DFT results

When B3N2P in I-4m2 (+4.5% strain along [100], no Poisson relaxation) is calculated with PET-OMat-S (machine-learned potential) (remark: without LO-TO splitting), the highest Γ-point phonon frequency is 949 cm-1. We ran PET-OMAD-S (machine-learned potential) on SrP4 in P21/c and found that its softest optical mode frequency at q = 0 (negative if unstable) is 39.96 cm-1. We ran HLE17 on ZrTiS6 in Pm (+1.8% shear strain between [010] and [001]) and found that its computed minimum vertical band gap is 0.998 eV. We ran DFT-r2SCAN on KNa2Cu3P2 in R-3m and found that its computed energy band gap is 0.7 eV. When BaSrMg in F-43m (in the unit cell of BaSrIn) is calculated with DFT-PBEsol, the electron mean free path at 300 K is 2.732 nm. When RbCdP in P4/nmm is calculated with optPBE-vdW (remark: without LO-TO splitting), the highest Γ-point phonon frequency is 233 cm-1. When MgCdZnO3 in P63mc is calculated with DFT-HSE06, the computed energy band gap is 2.1 eV. We ran PET-OMAD-S (machine-learned potential) on CdSnO3 in R3c and found that its atomic volume is 12 Å³/atom.